Within PET-OMAD-S (machine-learned potential), MoNZr (P4/nmm) is found to have a formation enthalpy of -1.3 eV per atom.

NbSi4Ti (F222) was studied in r2SCAN, where its lattice parameter a equals 4.800 angstrom, its b equals 8.316 angstrom, its c equals 8.589 angstrom, its ρ_calc equals 4.904 g cm⁻³, its average nearest-neighbor distance equals 2.537 angstrom and its average distance between Ti and its 14 nearest neighbours equals 2.843 angstrom.